First-principles data

HSE predicts that molybdenum on a lattice site in carbon in No. 227 (charge -1, spin 1/2, about D2d symmetry, nucleus: Mo with 12 C at 1.86 to 2.59 Å, part of the defect and with the most spin) (remark: not checked against measurements) has a ⁹⁵Mo quadrupolar coupling constant C_Q of -5.12 MHz and a quadrupole asymmetry parameter of 0.00.